Task: estimate the DFT (r2SCAN) result for Pd2NiPtGe2 (space group P-4m2).
Answer: crystal density 11.52 g/cm^3, avg. NN distance r_NN 2.439 Å, lattice parameter a 3.718 Å, c lattice constant 6.380 Å and average Pt-site bond length (8 nearest neighbors) 2.549 Å

Q: What does DFT (r2SCAN) give for WSc3N4 (space group P2/c)?
A: The crystal density is 7.156 g/cm^3, the avg. NN distance r_NN is 2.179 Å, the lattice parameter a is 5.461 Å, the b is 6.279 Å, the c lattice constant is 5.371 Å and the conventional unit-cell parameter β is 109.2 °.

Q: What does DFT (r2SCAN) give for GaHg3Sr (space group I4mm)?
A: The crystal density is 9.853 g/cm^3, the avg. NN distance r_NN is 2.837 Å, the lattice parameter a is 4.734 Å, the c lattice constant is 11.41 Å and the d_avg (Hg site to first-shell neighbours) is 2.857 Å.

Task: estimate the hybrid DFT (HSE06) result for VCu3SSe3 (space group R3m).
Answer: crystal density 4.803 g/cm^3, avg. NN distance r_NN 2.274 Å, lattice parameter a 7.853 Å, c lattice constant 9.916 Å and average Cu-site bond length (4 nearest neighbors) 2.387 Å

Task: estimate the DFT (PBEsol) result for RuMn (space group P4/mmm).
Answer: crystal density 10.60 g/cm^3, avg. NN distance r_NN 2.574 Å, lattice parameter a 2.609 Å, c lattice constant 3.592 Å and average Ru-site bond length (12 nearest neighbors) 2.586 Å

Task: estimate the DFT (r2SCAN) result for Nb5Mn2 (space group I4/mmm).
Answer: crystal density 7.977 g/cm^3, avg. NN distance r_NN 2.795 Å, lattice parameter a 3.287 Å, c lattice constant 22.13 Å and average Mn-site bond length (8 nearest neighbors) 2.756 Å

Task: estimate the DFT (r2SCAN) result for Cu4Pd4La3 (space group Immm).
Answer: crystal density 8.495 g/cm^3, avg. NN distance r_NN 2.696 Å, lattice parameter a 4.248 Å, b 7.044 Å, c lattice constant 14.33 Å and average Cu-site bond length (10 nearest neighbors) 2.881 Å

Q: What does DFT (r2SCAN) give for Be3HgS3Te (space group P3m1)?
A: The crystal density is 4.898 g/cm^3, the avg. NN distance r_NN is 2.209 Å, the lattice parameter a is 3.744 Å, the c lattice constant is 12.61 Å and the average Be-site bond length (4 nearest neighbors) is 2.267 Å.

Q: What does r²SCAN+rVV10 give for Re2NbWTe8 (space group Imm2)?
A: The crystal density is 8.860 g/cm^3, the avg. NN distance r_NN is 2.717 Å, the lattice parameter a is 3.654 Å, the b is 27.25 Å, the c lattice constant is 6.285 Å and the average Nb-site bond length (6 nearest neighbors) is 2.784 Å.

Task: estimate the DFT (r2SCAN) result for LaY2RhPd2Al3 (space group Amm2).
Answer: crystal density 6.446 g/cm^3, avg. NN distance r_NN 2.750 Å, lattice parameter a 3.947 Å, b 12.56 Å, c lattice constant 7.416 Å and average Al-site bond length (12 nearest neighbors) 3.047 Å

Q: What does r²SCAN+rVV10 give for NiTiCl6 (space group P-31m)?
A: The crystal density is 2.877 g/cm^3, the avg. NN distance r_NN is 2.349 Å, the lattice parameter a is 6.073 Å, the c lattice constant is 5.769 Å and the average Ti-site bond length (6 nearest neighbors) is 2.345 Å.

Q: What does DFT (r2SCAN) give for Pb4S2SeTe (space group R3m) (R3m order with 10% unlike pairs)?
A: The crystal density is 7.798 g/cm^3, the avg. NN distance r_NN is 3.063 Å, the lattice parameter a is 4.360 Å and the c lattice constant is 85.34 Å.

Task: estimate the hybrid DFT (HSE06) result for Na6Tl3SbAs2O12 (space group I222).
Answer: crystal density 5.132 g/cm^3, avg. NN distance r_NN 2.030 Å, lattice parameter a 5.782 Å, b 7.836 Å, c lattice constant 17.35 Å and d_avg (Tl site to first-shell neighbours) 2.928 Å

Task: estimate the DFT (PBEsol) result for Bi2SnPb9 (space group P4/mmm).
Answer: crystal density 11.16 g/cm^3, avg. NN distance r_NN 3.415 Å, lattice parameter a 4.829 Å, c lattice constant 15.32 Å and average Pb-site bond length (12 nearest neighbors) 3.481 Å

Q: What does DFT (PBEsol) give for Sn3Ni2Ag7 (space group P3m1)?
A: The crystal density is 9.624 g/cm^3, the avg. NN distance r_NN is 2.755 Å, the lattice parameter a is 3.016 Å, the c lattice constant is 26.91 Å and the d_avg (Ni site to first-shell neighbours) is 2.749 Å.

Q: What does DFT (r2SCAN) give for GaAl3Ca2Te8 (space group C2)?
A: The crystal density is 4.292 g/cm^3, the avg. NN distance r_NN is 2.695 Å, the lattice parameter a is 10.05 Å, the b is 9.599 Å, the c lattice constant is 10.04 Å and the conventional unit-cell parameter β is 90.01 °.

Q: What does DFT (r2SCAN) give for CoAlPb (space group Pnma)?
A: The crystal density is 9.274 g/cm^3, the avg. NN distance r_NN is 2.523 Å, the lattice parameter a is 8.211 Å, the b is 4.258 Å, the c lattice constant is 6.004 Å and the average Pb-site bond length (10 nearest neighbors) is 2.879 Å.

Task: estimate the DFT (PBEsol) result for ZnHf (space group P4/nmm).
Answer: crystal density 11.54 g/cm^3, avg. NN distance r_NN 2.767 Å, lattice parameter a 3.009 Å, c lattice constant 7.748 Å and average Zn-site bond length (14 nearest neighbors) 2.994 Å

Q: What does DFT (r2SCAN) give for TaIr7 (space group Fm-3m)?
A: The crystal density is 21.70 g/cm^3, the avg. NN distance r_NN is 2.744 Å, the lattice parameter a is 7.760 Å and the average Ir-site bond length (12 nearest neighbors) is 2.744 Å.

Task: estimate the DFT (r2SCAN) result for ordered Nb0.8Ta0.2C (space group I4/m).
Answer: crystal density 9.062 g/cm^3, avg. NN distance r_NN 2.230 Å, lattice parameter a 7.081 Å, c lattice constant 4.477 Å and average Nb-site bond length (6 nearest neighbors) 2.242 Å

Task: estimate the DFT (PBEsol) result for GaW4Te4Se4 (space group F-43m).
Answer: crystal density 9.138 g/cm^3, avg. NN distance r_NN 2.510 Å, lattice parameter a 10.59 Å and average W-site bond length (3 nearest neighbors) 2.493 Å

Q: What does DFT (r2SCAN) give for Al7PAs2Sb4 (space group R3m)?
A: The crystal density is 3.875 g/cm^3, the avg. NN distance r_NN is 2.525 Å, the lattice parameter a is 4.199 Å, the c lattice constant is 72.14 Å and the average Al-site bond length (4 nearest neighbors) is 2.575 Å.

Q: What does DFT (r2SCAN) give for β-ZnNi (space group Pm-3m)?
A: The crystal density is 8.910 g/cm^3, the avg. NN distance r_NN is 2.467 Å, the lattice parameter a is 2.849 Å and the average Zn-site bond length (8 nearest neighbors) is 2.467 Å.
Experiment gives ZnNi (Pm-3m) a = 2.914 Å (β, CsCl (B2) type, high-temperature phase, near-equiatomic, not retained by quenching, X-ray diffraction).

Task: estimate the DFT (r2SCAN) result for Ga3Ag2Sr (space group P6/mmm).
Answer: crystal density 7.048 g/cm^3, avg. NN distance r_NN 2.828 Å, lattice parameter a 5.605 Å, c lattice constant 4.438 Å and average Ga-site bond length (8 nearest neighbors) 2.774 Å